First-principles data

[optB88-vdW on rev-vdW-DF2 geometries] bare θ-TaN(0001), ending in Ta, ordered monolayer of the thiol C4H10S (R-SH → RS* + ½ H2, R = butyl), 3.84 molecules per nm², 2 per cell (remark: this kind of calculation missed its lab check; such changes were mostly too negative; noisy by about 0.05 eV): work function shift ΔΦ on coating = -1.88 eV
[rev-vdW-DF2//r²SCAN+rVV10] α-cristobalite SiO₂(101) surface with 4.9 single silanol groups/nm², reaction O-AlMeCl* + NH2 → O-AlCl(CH2)* + NH3 (hydrogen abstraction by a radical; following O-H* + AlMe2Cl → O-AlMeCl* + CH4; the grafted Al is bonded to one O and one OH of the surface), 1.63 nm² cell (remark: not checked against measurements; a lower path may exist; depends by tenths of an eV on whether the radical is hydrogen-bonded; depends on whether the radical takes a hydrogen bond): activation energy Ea measured from the adsorbed state = 0.13 eV, ETS relative to the separated reactants = 0.03 eV, Ea,rev (from adsorbed products) = 0.49 eV
[LAK on r²SCAN geometries] amorphous mixed oxide of indium, gallium and zinc in the atomic proportions 2:3:1, O atom (bonded to 1 In and 2 Ga; 3.47 Å from the defect) at an O vacancy (charge +2; the missing O was bonded to 1 In and 2 Ga; nearest metals Ga at 1.9 Å, Ga at 2.3 Å, In at 2.5 Å, In at 3.0 Å and Ga at 3.2 Å) (remark: such values missed their lab check; a learned potential made the glass): NQCC C_Q for ¹⁷O = 3.80 MHz
[harmonic transition-state theory on rev-vdW-DF2] reaction ScCp3* → ScCp2* + (Cp)* on Al/Sc-terminated Al3Sc(111) precovered with 2.5 (Cp) per nm², 2.03 nm² cell (remark: this method missed its lab check on clean surfaces' barriers; any barrier to entering the layer is left out; only an estimate, as no saddle converged; may be too fast, as any rise to the separated fragments isn't counted): log10 of the unblocked reaction probability per gas-surface encounter at 300 °C (no blocking by the layer) = -3.3
[r2SCAN] amorphous mixed oxide of indium, gallium and zinc in the atomic proportions 4:1:1, O atom (bonded to 3 In; 3.78 Å from the defect) at interstitial H (charge -1; as H on metal; nearest metals Ga at 1.6 Å, In at 2.8 Å, In at 3.1 Å, In at 3.3 Å and Ga at 3.3 Å) (remark: not checked against measurements; a learned potential made the glass; usually not the lowest form at this charge; without the cell's charged background, about 0.2 eV higher per unit of positive charge; with the core hole its sign may differ): initial-state O 1s core-level shift (CLS) from the mean O binding energy in the defect-free film = -0.66 eV, O 1s BE shift (initial state only, same atom, defective minus pristine) = -0.09 eV
[HSE06] an O dangling bond (backed by one Si) with added CH3 near the interface of SiO2 on Si0.75Ge0.25(001) strained to Si, 5.4 Å into the amorphous SiO2 from interface 1 (remark: one site in one model; the site was built around H, so may be tight; a lower structure may be missing; not checked against measurements): passivation reaction energy (negative if exothermic) exchanging atoms with graphite and H2 molecules (Fermi level at mid-gap of Si0.75Ge0.25) = -2.15 eV, passivation reaction energy (negative if exothermic) from CH₄, releasing 1/2 H₂, Fermi level at mid-gap of Si₀.₇₅Ge₀.₂₅ = -0.78 eV
[PBEsol] dimerized Si(100) slab (2×1 reconstruction, one terminal H per dimer atom), band of the N-C stretch of CH2 bonded to C and N (mixed with the N-C stretch of CH3 bonded to N; one mode per cell) at the reacting site after the step Si-H* + Hf(NEtMe)4 → Si-NEtMe* + HfH(NEtMe)3, 1.2 nm² cell (remark: the product may have lower forms): ω_harm = 1181 cm⁻¹
[harmonic transition-state theory on rev-vdW-DF2] Mo(c-C(CH₂CH₂)CHCHCHCH)* → Mo* + c-C(CH₂CH₂)CHCHCHCH* on Mo(110) (remark: this method missed its lab check on barriers; an adsorbate's ring lies on the surface, and has nearly left its metal; the barrier may be far too high, as the path may not begin at the reactant's lowest pose): base-10 logarithm of the forward reaction rate constant in s⁻¹ at 200 °C = 6.7, base-10 logarithm of the forward reaction rate constant in s⁻¹ at 300 °C = 7.7, base-10 logarithm of the forward reaction rate constant in s⁻¹ at 400 °C = 8.5
[HSE06] H interstitial in amorphous In-Ti-O (In:Ti = 5:1) (remark: a learned potential made the glass; not checked against measurements): standard deviation among sites of the lowest single-hop oxygen-to-oxygen proton hopping barrier, charge state +1 = 0.32 eV
[r²SCAN+rVV10] amorphous GeSe2, reaction Ge-Se + H2S → Ge-SH + H-Se of one molecule with one Ge-Se bond, at one 2.4 Å bond picked for a low transition state, with the attacked Ge bonded to 4 Se, and the leaving Se to 2 Ge at an angle of 81° to the bond (remark: this method missed its lab check on reaction energies; a learned potential made the glass): reaction energy relative to the gas-phase molecule and the pristine glass (negative = exothermic) = 0.08 eV
[harmonic transition-state theory on RPBE//rev-vdW-DF2] the reaction HCl* → Cl* + H* on Si-terminated CoSi2(111) precovered with 9.9 Cl per nm², 1.12 nm² cell (remark: the surface itself rearranges; the layer rearranges into a lower form than its reference; the layer has a lower arrangement that the search missed; counts from the reactant's rearranged layer; may include a further rebuilding of the surface): base-10 logarithm of the forward reaction rate constant in s⁻¹ at 200 °C = -5.5, base-10 logarithm of the forward reaction rate constant in s⁻¹ at 300 °C = -2.6, base-10 logarithm of the forward reaction rate constant in s⁻¹ at 400 °C = -0.6
[ωB97X-D3(BJ)] the reactant complex of the gas-phase protolysis IrCl3 + CH3CH(CH3)OH → Ir(CH3CH(CH3)O)Cl2 + HCl, triplet: entropy difference ΔS vs. free reactants (298 K, 1 bar) = -177.1 J/(mol K), total Hirshfeld charge of the reactant 1 fragment = -0.29 e, net spin population on the first reactant fragment = 1.95
[HSE06 on r²SCAN geometries] interstitial Ni in amorphous Al₃O₃N, mean over cells' lowest sites (remark: not checked against measurements; a learned potential made the glass): (+3/+2) charge transition level above the VBM = 0.52 eV, (+2/+1) charge transition level above the VBM = 2.04 eV, (+1/0) charge transition level above the VBM = 3.21 eV, (0/-1) charge transition level above the VBM = 4.22 eV
[rev-vdW-DF2] reaction HfCp2(NH)* + H* → HfCp(NH)* + CpH* on Hf/N-terminated HfN(100) (remark: this method missed its lab check; an adsorbate's ring lies on the surface, and has nearly left its metal; the saddle is only one stage's, and another may be higher; the barrier may be far too high, as the path may not begin at the reactant's lowest pose; DFT didn't follow the whole path): transition-state energy relative to the separately adsorbed reactants = 1.94 eV
[harmonic transition-state theory on optB88-vdW//rev-vdW-DF2] step Ir(acac)3* → Ir(acac)2* + acac* on the (111) face of iridium precovered by 3.1 C₂H₅ adsorbates per nm², 1.61 nm² cell, acac: acetylacetonate (remark: the same calculation in rev-vdW-DF2 missed its lab check on clean surfaces' barriers; DFT didn't follow the whole path; may be too fast, as any rise to the separated fragments isn't counted): base-10 logarithm of the forward reaction rate constant in s⁻¹ at 200 °C = -4.2, base-10 logarithm of the forward reaction rate constant in s⁻¹ at 300 °C = -1.3, base-10 logarithm of the forward reaction rate constant in s⁻¹ at 400 °C = 0.8
[r2SCAN] amorphous gallium zinc oxide with an atomic Ga:Zn ratio of 1:1, Zn atom (bonded to 4 O; 3.23 Å from the defect) at an O vacancy holding two H (charge +2; as one H on metal and a hydroxyl; the missing O was bonded to 1 Ga and 2 Zn; nearest metals Ga at 1.7 Å, Zn at 2.1 Å, Zn at 2.1 Å, Zn at 2.9 Å and Zn at 3.8 Å) (remark: such values missed their lab check; a learned potential made the glass; the sign means little, as η is near 1): ⁶⁷Zn NMR quadrupolar coupling parameter C_Q = 29.2 MHz, electric field gradient asymmetry parameter = 0.95
[rev-vdW-DF2] Fe₃(CO)₉S₂ in the solid state, molecular crystal, space group P-1, 2 formula units per primitive cell (remark: this method missed its lab check on differences between like compounds; probably too high, as the crystal has no thermal expansion or disorder; a very soft mode may overstate the entropy and pressure): entropy of sublimation at 298 K and 1 bar = 261 J/(mol K)
[BEEF-vdW on rev-vdW-DF2 geometries] bare Ni(111), ordered monolayer of the amine C10H6F17N (R-NH2 → RNH2*, R = 1H,1H,2H,2H-perfluorodecyl), 3.21 molecules per nm², 1 per cell (remark: not checked against measurements; uncertain by about 0.2 μB): spin moment change Δms of the FM slab on coating = -0.2 μB per molecule
[RPBE on rescaled rev-vdW-DF2 geometries] H_Si defect at a site 2.1 Å beneath the Ru/Si-terminated (110) surface of CsCl-structured RuSi, H sits at the side of the vacancy, whose formation is included (remark: the same calculation in rev-vdW-DF2 missed its lab check on pure metals): E_f(H_Si) with μ_H = ½ E(H₂, g) and μ_Si from bulk Si = 1.93 eV, segregation energy relative to the equivalent site 4.2 Å below the surface (negative if this site is favored) = 0.13 eV
[transition-state theory on r²SCAN+rVV10] amorphous La₂Si₂O₇ network, reaction Si-O + CH3OH → Si-OCH3 + H-O of one molecule with one Si-O bond, at one 1.66 Å bond picked as typical, with the attacked Si bonded to 4 O, and the leaving O to 2 Si at an angle of 118° to the bond (remark: not checked against measurements; a learned potential made the glass; other bonds change too; the search is unsure in glasses with a metal; no tunnelling or back reaction): log₁₀ of the pseudo-first-order rate constant per bond in s⁻¹, in equilibrium with gas at 1 bar and 400 °C = -16.3, log₁₀ of the pseudo-first-order rate constant per bond in s⁻¹, in equilibrium with gas at 1 bar and 900 °C = -8.0
[r²SCAN on r²SCAN+rVV10 geometries] amorphous Si₄O₅N₂ network, reaction Si-O + H2 → Si-H + H-O of one molecule with one Si-O bond, at one 1.62 Å bond picked as typical, with the attacked Si bonded to 3 O and 1 N, and the leaving O to 2 Si at an angle of 124° to the bond (remark: the same calculation in r2SCAN+rVV10 missed its lab check on reaction energies; a learned potential made the glass; the attacked bond doesn't fully break): reaction energy relative to the gas-phase molecule and the pristine glass (negative = exothermic) = 2.13 eV
[r²SCAN on r²SCAN+rVV10 geometries] fluorinated monoclinic HfO2(001), with 7.6 bridging F per nm², F atom (bonded to C; one of 3 alike) of intact adsorbed CF4, coverage 0.95 per nm² (remark: one of several forms of this termination; the surface is metastable, as it has a lower form): net Bader charge of the fluorine atom in the ground state = -0.65 e, Bader charge of F with the core hole (hole charge included) = 0.09 e, increase in the adsorbate's Bader electron population with the core hole (an overestimate of the charge transfer) = 0.05, spread of initial-state F 1s binding-energy shifts over like sites (maximum minus minimum) = 0.09 eV
[optB88-vdW//rev-vdW-DF2] the reaction CCC* → C2* + C* on Al/Co-terminated CoAl(110) (remark: not checked against measurements; the program warned about an electronic state): reaction energy at infinite separation of the adsorbed species = -0.14 eV
[PBEsol on r²SCAN geometries] zirconium mononitride (Fm3̄m), interstitial Ge (Geᵢ) diffusion (remark: not checked against measurements): 3D migration barrier = 3.12 eV, highest saddle-point energy along the Ge diffusion path relative to bulk Ge = 11.31 eV
[HSE06] α-aluminum oxide, Y_Al-Mg_Al associate, in its lowest form at each charge (remark: its two charges lie on unlike sites or axes; not checked against measurements): (0/-1) charge transition level above the VBM = 1.10 eV, pressure coefficient of the (0/-1) transition level relative to the valence band maximum = 8 meV/GPa, rate of change with pressure of EC − ET for the (0/-1) level = 44 meV/GPa
[PBEsol] interstitial N at the metastable form of the coincidence interface of NiAl(110) with N-terminated wurtzite AlN(000-1), one solute atom per 0.93 nm², matched at 8:11 surface cells, rotated by 12.4°, AlN strained by 3.7% and -2.7% (remark: the same calculation in r2SCAN missed its lab check; an idealized interface, with no sites tried inside the AlN; the clean interface may be only metastable; may depend strongly on the coverage; the conductor would break within itself first; the fracture surfaces are metastable; includes a transfer of charge that parted faces wouldn't have): solute-induced change in the work of separation per solute atom in the Rice-Wang model, solute on the AlN side after fracture (negative = embrittling) = -0.62 eV
[HSE06 ΔSCF on r²SCAN+rVV10 geometries] AlN(0001) with 75% F coverage relative to the top-layer Al sites, Cl atom (bonded to H, and to Al of the surface; donating an H bond to F) of intact adsorbed HCl, coverage 1.00 per nm² (remark: its lab check passed, but had no case like this; the slab has an unscreened polarization field; the slab's own field lowers the top's lines by roughly 0.55 eV against the substrate's; at best metastable, as a reacted form is lower; a bond of the surface opens): EB(Cl 2p3/2) (adsorbate-free surface E_vac = 0, calibrated to one experimental line) = 206.71 eV
[RPBE//rev-vdW-DF2] Ni(CO)₄ on Ni/Si-terminated NiSi(111) with 2.6 preadsorbed N(CH₃)₂ per nm², 1.16 nm² cell (remark: the same calculation in rev-vdW-DF2 missed its lab check on clean surfaces): E_ads (negative if bound) = 0.22 eV
[PBEsol] diffusion of the pair of substitutional Cl and a vacancy on Ni sites along the coincidence interface of NiAl(110) with O-terminated α-quartz SiO2(0001), matched at 15:8 surface cells, rotated by 30°, SiO2 strained by 2.9% and 0.8% (remark: the same calculation in r2SCAN missed its lab check; an idealized interface): defect segregation energy with respect to bulk NiAl (negative = bound) = -5.26 eV
[harmonic transition-state theory on r²SCAN+rVV10//rev-vdW-DF2] the reaction Al(CH3)3* + RuF5* → Al(CH3)3F* + RuF4* on Al/Ru-terminated RuAl(110) (remark: the same calculation in rev-vdW-DF2 missed its lab check on barriers; a bond is so stretched that an adsorbate may be little more than its pieces; the energy of spin polarization is rev-vdW-DF2's; only an estimate, as no saddle converged; the slab's lower magnetic state isn't used): log10 kb (s⁻¹ per site, unit coverages) at 300 °C = -2.3
[r2SCAN] amorphous In-Ga oxide (In:Ga = 1:2), O atom (bonded to 1 In and 2 Ga; 3.91 Å from the defect) at an O vacancy (charge +2; the missing O was bonded to 2 In and 1 Ga; nearest metals Ga at 2.0 Å, In at 2.1 Å, In at 2.5 Å, In at 3.0 Å and In at 3.2 Å) (remark: such values missed their lab check; a learned potential made the glass): NQCC C_Q for ¹⁷O = 3.92 MHz, electric field gradient asymmetry parameter = 0.49
[r²SCAN+rVV10 with HSE06 band edges] galena (lead(II) sulfide), Ge_S (remark: a lower state may be missing; such peaks were too low in GaN; this method missed its lab check on levels): peak emission energy Eem for electron capture at charge -1 (if radiative) = 0.44 eV